Computed values

amorphous In-Ga oxide (In:Ga = 1:5), Ga atom (with a share of the trapped electrons; neighbours O at 1.93, 1.98 and 1.98 Å; nearest metal In at 2.66 Å; 1.83 Å from the defect) at an O vacancy (charge 0; the missing O was bonded to 1 In and 2 Ga; nearest metals In at 1.8 Å, Ga at 1.8 Å, Ga at 3.0 Å, Ga at 3.1 Å and Ga at 3.5 Å) by HSE06 ΔSCF on r²SCAN geometries (remark: not checked against measurements; a learned potential made the glass) -> core-level Ga 2p binding-energy shift (relative to its element's mean in the defect-free film) -0.04 eV
amorphous gallium-zinc oxide (5:1 Ga:Zn), Ga atom (with a share of the trapped electrons; neighbours O at 1.84, 1.91 and 2.00 Å; nearest metal Ga at 2.52 Å; 1.21 Å from the defect) at an O vacancy (charge 0; the missing O was bonded to 2 Ga and 1 Zn; nearest metals Ga at 1.2 Å, Ga at 1.6 Å, Zn at 2.5 Å, Ga at 3.1 Å and Ga at 3.3 Å) by r²SCAN ΔSCF (remark: not checked against measurements; a learned potential made the glass) -> core-level Ga 2p binding-energy shift (relative to its element's mean in the defect-free film) -0.35 eV
amorphous gallium-zinc oxide (1:1 Ga:Zn), Ga atom (with a share of the trapped electrons; neighbours O at 1.87, 1.92 and 1.94 Å; nearest metal Ga at 2.46 Å; 4.96 Å from the defect) at interstitial H (charge -1; as a hydroxyl; nearest metals Zn at 2.4 Å, Zn at 2.5 Å, Ga at 2.6 Å, Ga at 2.8 Å and Zn at 3.0 Å) by HSE06 ΔSCF on r²SCAN geometries (remark: not checked against measurements; a learned potential made the glass; metals trap two of the electrons; includes a lasting rearrangement of the glass; without the cell's charged background, about 0.2 eV higher per unit of positive charge) -> core-level Ga 2p binding-energy shift (relative to its element's mean in the defect-free film) -0.55 eV
α-Al2O3, Si_Al-Ga_Al complex, charge +1, atom: Ga with 6 O at 1.88 to 2.18 Å, part of the defect by r²SCAN ΔSCF (remark: such values missed their lab check, which had only other elements) -> core-level Ga 2p binding-energy shift (relative to Ga on Al's site at charge 0) 0.45 eV, initial-state part of the Ga 2p shift (relative to Ga on Al's site at charge 0) 0.46 eV, final-state (screening) part of the Ga 2p shift (relative to Ga on Al's site at charge 0) -0.01 eV